Calculated properties

Within DFT-HSE06, Ru4RhNi in P3m1 (at 2.5 GPa) is found to have a DOS within ~0.2 eV of E_F of 0.703 states/eV per atom.

Ru2CuAl3 in P4/mmm was studied in vdW-DF3-opt1, where its DOS within ~0.2 eV of E_F equals 0.337 states/eV per atom.

Pt2PdMn3 in P3m1 was studied in r²SCAN+rVV10 (remark: not the ground state), where its DOS within ~0.2 eV of E_F equals 0.647 states/eV per atom, its spin polarization around the Fermi energy equals -44.01 % and its max. atomic spin moment m_s equals 4.085 Bohr magnetons.

Within DFT (LDA), TaSn2S2Se4 in Cm is found to have a DOS within ~0.2 eV of E_F of 0.211 states/eV per atom.